DFT results

* MeCHO adsorbed on amorphous SiO2 with 2.1 OSiMe3 and 2.1 OH per nm², coverage 0.69 per nm², reacted: C3H7O (with CH3 from the surface, on Si): ωB97M-V//r2SCAN+rVV10 (remark: not checked against measurements; one small patch, and a learned potential made the glass; the surface is metastable, as it has a lower form; other products may be lower) reactive adsorption energy from the gas (negative if exothermic) -1.88 eV
* Zr(NMe2)4 adsorbed on amorphous HfO2 with 6.7 OH per nm², coverage 0.84 per nm², reacted: ZrC8H25N4 (with H from the surface, on Hf and O): rev-vdW-DF2//r2SCAN+rVV10 (remark: not checked against measurements; one small patch, and a learned potential made the glass; other products may be lower) reactive adsorption energy from the gas (negative if exothermic) -2.41 eV
* C2H4/Si(100)-(2×1)-Cl (one Cl bonded to each dimer atom), coverage 0.85 per nm², reacted: 2 of its C on 1 Si, inserted into a surface bond, and in the surface 1 Si-Si bond opened: HSE06-D3//r2SCAN+rVV10 (remark: not checked against measurements; other products may be lower) reactive adsorption energy from the gas (negative if exothermic) -0.73 eV